Computed values

crystal; symmetry; case; method; remark; result
amorphous In-Ga oxide (In:Ga = 1:2); -; O atom (bonded to 1 In and 2 Ga at 1.90 to 2.09 Å), defect-free, quenched sample 8; r²SCAN with semicore states; "such values missed their lab check; a learned potential made the glass"; oxygen-17 quadrupolar coupling C_Q 4.93 MHz
solid La(C12H19N2)3 (C12H19N2 has SMILES CC(C)N=C(C#CC1CC1)[N-]C(C)C); -; molecular crystal, P-1, Z = 2 per primitive cell, hypothetical packing taken from the Ho analogue, ordered model of a disordered structure; PBE0-D4//rev-vdW-DF2; the same calculation in rev-vdW-DF2 missed its lab check on differences between like compounds; "static-lattice sublimation energy 168.9 kJ/mol; ΔH_sub(298 K) estimated as ΔE_static − 2RT 163.9 kJ/mol; dispersion component (D4) of the static energy of sublimation 196.4 kJ/mol"
amorphous In-Ga-Zn oxide (In:Ga:Zn = 3:2:1); -; O atom (bonded to 2 In and 1 Ga at 1.83 to 2.20 Å), defect-free, quenched sample 5; LAK on r²SCAN geometries; "such values missed their lab check; a learned potential made the glass"; oxygen-17 quadrupolar coupling C_Q 4.66 MHz
gaseous InCl(OiPr); -; name: chloro(isopropoxo)indium; G0W0@ωB97X-D3(BJ)//ωB97X-D3(BJ); not checked against measurements; "IE of occupied level 1, numbered from the top with degenerate levels merged 8.6 eV; IE of occupied level 2, numbered from the top with degenerate levels merged 10.1 eV; IE of occupied level 3, numbered from the top with degenerate levels merged 10.2 eV; IE of occupied level 4, numbered from the top with degenerate levels merged 11.1 eV; IE of occupied level 5, numbered from the top with degenerate levels merged 11.2 eV; IE of occupied level 6, numbered from the top with degenerate levels merged 11.3 eV"
H_i in a-In-Ga-O (In:Ga = 1:1); -; 180-atom supercell, sample 6; r²SCAN + transition-state theory; "a learned potential made the glass; not checked against measurements"; proton/deuteron diffusivity ratio (100 °C) 1.9
adsorbed atomic I on Si-terminated NbSi2(10-12) precovered with CH3O at 7.8 × 10¹⁴ cm⁻²; -; surface cell area 1.53 nm²; RPBE//rev-vdW-DF2; "the same calculation in rev-vdW-DF2 missed its lab check on clean surfaces; the surface itself rearranges"; "adsorption energy (negative values indicate binding) -0.86 eV; change in E_ads with respect to the pristine surface (positive = less strongly bound) 1.39 eV"
α-cristobalite SiO2(101) surface with a single-silanol density of 4.9 nm⁻²; -; "reaction O-SiH2(NEt2)* + OH → O-SiH2(OH)* + NEt2 (ligand's substitution by a radical; following O-H* + SiH2(NEt2)2 → O-SiH2(NEt2)* + HNEt2; the grafted Si is bonded to one O of the surface), 1.63 nm² surface cell"; rev-vdW-DF2//r²SCAN+rVV10; "not checked against measurements; no saddle was found"; maximum uphill energy along the full pathway through desorption, from any state to any later one 0.77 eV
the second intermediate in the aqueous cleavage of the Si-O bond of Si(OH)2F-OSiH3 (a cluster model of SiO2) by HF2⁻; -; "4 further explicit waters, etchant at 1 mol/L, associative path; at this point: adduct"; B3LYP-D4/C-PCM; -; Si–O distance to the leaving group 1.972 Å
gaseous AlMe(NMe2); -; name: (dimethylamido)(methyl)aluminium; binary-encounter-Bethe (BEB) theory on G0W0 levels//ωB97X-D3(BJ); not checked against measurements; "total electron impact ionisation cross-section at 50 eV 15.1 Å²; total electron impact ionisation cross-section at 70 eV 15.6 Å²; total electron impact ionisation cross-section at 100 eV 14.8 Å²; total electron impact ionisation cross-section at 200 eV 11.4 Å²; total electron impact ionisation cross-section at 500 eV 6.53 Å²; total electron impact ionisation cross-section at 1000 eV 3.92 Å²"
silicon (Si); -; substitutional Se atom neighboring a substitutional Au atom (Se_{Si}–Au_{Si}), charge +1, spin 1, about C3v symmetry, nucleus: Si with 4 Si at 2.33 to 2.36 Å, 3.74 Å from the atom with the most spin, mean of 3 alike; DD-PBE0 on HSE06 geometries; "the ground state is unsure; the isotropic part lacks core polarization"; "isotropic HFCC of ²⁹Si 2.63 MHz; ²⁹Si anisotropic HFCC A_aniso (A∥ = A_iso + 2A_aniso) -0.50 MHz"
monoclinic hafnium oxide; P2_1/c; Cu interstitial neighboring a Sn-on-Hf substitution (Cu_{i}–Sn_{Hf}), ground-state configuration in each charge state; HSE06; not checked against measurements; "defect level E(+1/-1) − E_v, hydrostatic strain with ΔV/V₀ = -1.5% 4.250 eV; defect level E(+1/-1) − E_v, hydrostatic strain with ΔV/V₀ = +1.5% 4.024 eV; CTL (+1/-1) referenced to the valence band edge, -2% in-plane biaxial strain on (001) 4.417 eV; CTL (+1/-1) referenced to the valence band edge, +2% in-plane biaxial strain on (001) 3.852 eV; thermodynamic transition level ε(+1/-1) relative to the valence band maximum, uniaxial stress along [100] giving -1% strain 4.193 eV; thermodynamic transition level ε(+1/-1) relative to the valence band maximum, uniaxial stress along [100] giving +1% strain 4.061 eV"
monoclinic gallium oxide; -; Si-on-Ga substitution neighboring a Fe-on-Ga substitution (Si_{Ga}–Fe_{Ga}), charge +1, spin 5/2, on the Ga site with 4 O at a mean 1.84 Å and the Ga site with 6 O at a mean 2.00 Å, about Cs symmetry, nucleus: Fe with 6 O at 1.95 to 2.12 Å, part of the defect and with the most spin; HSE06; "transition-metal guests' couplings missed their lab check; the orbital term is left out, and may be large"; "⁵⁷Fe hyperfine coupling constant A_1 (principal values A_1, A_2, A_3 in order of increasing magnitude) -20.7 MHz; principal component of the ⁵⁷Fe hyperfine tensor (second largest in magnitude) -20.8 MHz; largest-magnitude principal value of the ⁵⁷Fe hyperfine tensor -20.9 MHz; core polarisation contribution to the ⁵⁷Fe Fermi contact coupling -30.1 MHz"